Computed values

r2SCAN-D4//ωB97X-D3(BJ) run on the product complex of the gas-phase reaction Si(CH3)3(NHSi(CH3)3) + Si(NH2)(OSiH3)3 → Si(CH3)3(NHSi(OSiH3)3) + Si(CH3)3(NH2), singlet; second reactant: a molecular model of an amino group on oxide; surface modeled: silicon oxynitride (remark: not checked against measurements) finished: enthalpy at 298 K relative to the separated reactants = -39.4 kJ/mol
ωB97M-V//ωB97X-D3(BJ) run on reactant complex of the gas-phase reaction HfCpCl3 + Si(OOH)(OSiH3)3 → Hf(OOSi(OSiH3)3)Cl3 + CpH, singlet; second reactant: a molecular model of a hydroperoxide; surface modeled: silica (remark: not checked against measurements) finished: enthalpy at 298 K relative to the separated reactants = -60.2 kJ/mol